crystal  system  functional  remark  result
α-cristobalite SiO2(101) slab bearing 4.9 single silanols (≡Si-OH) per square nanometer of surface  band of the Si-O stretch of OH bonded to Si (mixed with the motion of the slab's own bonds; the higher in wavenumber of 2 such; 2 modes per cell) at the reacting site before the step O-HfCl3* + MeNH2 → O-HfCl2(NHMe)* + HCl (earlier: HfCl4 binds at O-H and loses Cl as HCl), 1.6 nm² cell  DFT (PBEsol)  -  mean bond distance of the stretching bonds 1.623 angstrom
HfO2(-111) (monoclinic, hydroxylated, terminal OH 2.3/nm², bridging OH 2.3/nm²)  band of the O-H stretch of hydrogen-bonded OH bonded to two Hf (the higher in wavenumber of 2 such; one mode per cell) at the reacting site before the step O-H* + O-MoO2Cl* → (O)2MoO2* + HCl (earlier: MoO2Cl2 binds at O-H and loses Cl as HCl), 1.3 nm² cell  r2SCAN+rVV10  other bonds also changed, which the equation doesn't show  mean bond distance of the stretching bonds 0.969 angstrom; longitudinal Cartesian force constant between the bonded atoms 46.0 eV/Å²; H···O H-bond distance 2.10 angstrom
adsorbate-free Si(001)-(2x1)  band of the Ge-B stretch of BH2 bonded to two Ge (the higher in wavenumber of 2 such; one mode per cell) at the reacting site after the step BH3(g) → BH2* + H* (at the two atoms of one dimer (bare Ge and bare Ge)), 2.4 nm² cell  r2SCAN+rVV10  the product may have lower forms  mean bond distance of the stretching bonds 1.980 angstrom; longitudinal Cartesian force constant between the bonded atoms 11.8 eV/Å²; relative weight of the specified vibration in the band 74 %